Calculated properties

crystal; system; method; remark; result
B substituting for Si at the NiSi2(110)/Si(110) interface; 1.59×10¹⁴ cm⁻²; HSE06; "a nearly equal site gives another shift; the reference site may not be converged; an idealized interface; the same calculation in r2SCAN failed its lab check"; "interfacial segregation energy (Si bulk reference) -0.82 eV; energy of segregation to the interface from within NiSi2 -1.19 eV; energy to move the dopant from the silicon interior to the NiSi2 interior 0.38 eV"
beryllium sitting on gallium or indium sites where the In0.5Ga0.5As layer meets the underlying InP(001); 1.43×10¹⁴ cm⁻²; HSE06; -; "energy of segregation to the interface from within InP -0.31 eV; energy of segregation to the interface from within In0.5Ga0.5As 0.02 eV; energy of partitioning from InP into In0.5Ga0.5As -0.32 eV"
Ge substituting for Ga at the Au(001)/GaAs(001) interface; 1.56×10¹⁴ cm⁻²; HSE06; "the reference site may not be converged; an idealized interface; the same calculation in r2SCAN failed its lab check on Si and Ge"; energy of segregation to the interface from within GaAs -0.99 eV
Mg substituting for Ge or Si at the Si/Si0.75Ge0.25(001) interface; 0.83×10¹⁴ cm⁻²; r2SCAN; the alloy is an ordered stand-in; "energy of segregation to the interface from within Si0.75Ge0.25 0.00 eV; interfacial segregation energy (Si bulk reference) -0.23 eV"
nitrogen sitting on germanium or silicon sites where the SiO2 layer meets the underlying Si0.75Ge0.25(001); 0.83×10¹⁴ cm⁻²; r2SCAN; "another sort of site lies lower; an idealized interface; this method failed its lab check"; "energy of segregation to the interface from within Si0.75Ge0.25 -1.56 eV; ΔV_dopant (electron energy, SiO2 − Si0.75Ge0.25) -0.08 eV"
Ga-doped Y3Ge5(0001)/Ge(111) interface (Ga on Ge site); 1.2×10¹⁴ cm⁻²; HSE06; "the reference site may not be converged; an idealized interface; the same calculation in r2SCAN failed its lab check"; interfacial segregation energy (Ge bulk reference) -0.61 eV
interstitial F at the Ti(0001)/4H-SiC(0001) interface; 3.05×10¹⁴ cm⁻²; HSE06; "the contact is strongly strained; the reference site may not be converged; a lone dopant may differ; an idealized interface; the same calculation in r2SCAN failed its lab check on Si and Ge"; "segregation energy referenced to the 4H-SiC interior (negative favours the interface) -6.15 eV; interfacial segregation energy (Ti bulk reference) -0.19 eV; impurity energy difference between bulk Ti and bulk 4H-SiC, E(Ti) − E(4H-SiC) -5.96 eV"
Si0.5Ge0.5 on Ge(001) with a substitutional Sn impurity (Ge or Si site) at the interface; 1.55×10¹⁴ cm⁻²; r2SCAN; the alloy is an ordered stand-in; "interfacial segregation energy (Ge bulk reference) -0.02 eV; energy of segregation to the interface from within Si0.5Ge0.5 -0.04 eV; energy to move the dopant from the germanium interior to the Si0.5Ge0.5 interior 0.02 eV; band line-up shift (Si0.5Ge0.5 minus Ge) 0.00 eV"
P-doped TiSi(101)/Si(001) interface (P on Si site); 1.69×10¹⁴ cm⁻²; HSE06; "an idealized interface; the same calculation in r2SCAN failed its lab check"; "interfacial segregation energy (Si bulk reference) -1.00 eV; energy of segregation to the interface from within TiSi 0.03 eV; energy to move the dopant from the silicon interior to the TiSi interior -1.03 eV; change in n-type Schottky barrier height (doped − undoped) -0.03 eV"
interstitial Cl at the C49-TiSi2(021)/Si(110) interface; 1.19×10¹⁴ cm⁻²; r2SCAN; "another sort of site lies lower; the contact is strongly strained; an idealized interface; this method failed its lab check"; "interfacial segregation energy (Si bulk reference) -3.76 eV; dopant segregation energy, C49-TiSi2 bulk to interface -5.98 eV; partitioning energy of the impurity between C49-TiSi2 and Si, referenced to bulk Si 2.22 eV"
S substituting for Si at the Si(111)/SiO2 interface (abrupt model); 0.49×10¹⁴ cm⁻²; r2SCAN; "another sort of site lies lower; an idealized interface; this method failed its lab check"; "interfacial segregation energy (Si bulk reference) -0.33 eV; upward shift of the SiO2 band edges relative to silicon caused by the dopant -0.42 eV"
P_Ge at the GaAs/Ge(110) heterointerface; 1.46×10¹⁴ cm⁻²; r2SCAN; -; interfacial segregation energy (Ge bulk reference) -0.13 eV
Se-doped NiSi(100)/Si(111) interface (Se on Si site); 1.3×10¹⁴ cm⁻²; HSE06; "the contact is strongly strained; an idealized interface; the same calculation in r2SCAN failed its lab check"; "interfacial segregation energy (Si bulk reference) -1.68 eV; energy of segregation to the interface from within NiSi -1.20 eV; energy to move the dopant from the silicon interior to the NiSi interior -0.48 eV"
Pt-doped TiC(111)/4H-SiC(000-1) interface (Pt on Ti site); 3.05×10¹⁴ cm⁻²; HSE06; "a lone dopant may differ; an idealized interface; the same calculation in r2SCAN failed its lab check on Si and Ge"; "energy of segregation to the interface from within TiC -0.67 eV; change in n-type Schottky barrier height (doped − undoped) 1.15 eV"
Sn substituting for Ga at the Au(001)/β-Ga2O3(100) interface; 0.71×10¹⁴ cm⁻²; r2SCAN; "an idealized interface; this method failed its lab check on Si and Ge"; "segregation energy E_seg from the β-Ga2O3 bulk to the interface -1.27 eV; change in n-type Schottky barrier height (doped − undoped) 0.14 eV"
H_i at the Pt(001)/GaN(0001) interface; 0.71×10¹⁴ cm⁻²; r2SCAN; "the reference site may not be converged; an idealized interface; this method failed its lab check on Si and Ge"; "energy of segregation to the interface from within GaN -2.07 eV; interfacial segregation energy (Pt bulk reference) -0.81 eV"